DFT results

crystal; space group; functional; remark; magnetic moment per atom [μ_B/atom]
Ag; #223; r²SCAN+rVV10; -; 0.0
Ga2Li5SbSe8; #111; r²SCAN+rVV10; -; 0.0
MgO6Ta2; #150; HSE06; -; 0.0
O4OsZn; #65; r²SCAN; -; 0.0
Eu2Pt2O7; Fd-3m; r²SCAN; -; 1.1
ClGaHP; #164; HSE06+D3; -; 0.0
PdPtRb2; #11; r²SCAN; -; 0.0
AlKSeTe; #15; r²SCAN+rVV10; -; 0.0
Se3Ti; #11; r²SCAN; -; 0.0
Ge2HfO6; #15; HSE06; -; 0.0
LiSb4Te4; #164; r²SCAN+D4; -; 0.0
NaLiSr4Co16Al12Si4; P4/mmm; r²SCAN; -; 0.0
AgClIr2P2; #99; r²SCAN; -; 0.0
AsClZn2; #55; r²SCAN+rVV10; -; 0.0
Sr3SnSe2S2; P31; r²SCAN+rVV10; -; 0.0
CsO6Ru2; #227; r²SCAN; -; 0.0
K2SnCl4·H2O; #62; r²SCAN+rVV10; -; 0.0
AlBaHfP3; #63; r²SCANh; -; 0.0
CsF2O10RbTa4; #119; r²SCAN; -; 0.0
Ca15Eu(O2)16; Cm; r²SCAN; the magnetic order is undecided; 0.1
AgBiIn14La16O48; #1; r²SCANh; -; 0.0
Ti3Ge7TcSiF32; Cm; r²SCAN+rVV10; the magnetic order is undecided; 0.1
As2Zr; #58; r²SCAN; -; 0.0
HgGe20Sb3I3; Pm-3n; r²SCAN+rVV10; -; 0.0
AsSTa8; #99; r²SCAN; -; 0.0
C6HfMo3Ti2; #193; r²SCAN; -; 0.0
Cu3O2; #166; r²SCAN; -; 0.2
As2Cs3Er; #72; r²SCAN; 4f moments left out; 0.0
La31SnO32Se8S16; Cm; r²SCAN; -; 0.0
NiO2Zn; #166; r²SCAN+U; -; 0.0
Ga10Ge3Mg3P16; #218; r²SCAN; -; 0.0
GaGe2SbTi2; #63; r²SCAN; -; 0.0